compound, space group, system, theory, enthalpy relative to the P3m1 phase [meV/atom]
ScBN2, No. 33, at 5 GPa, GGA-PBEsol, -501.4
CdY2Se4, No. 187, at 1.5 GPa, GGA-PBEsol, -65.92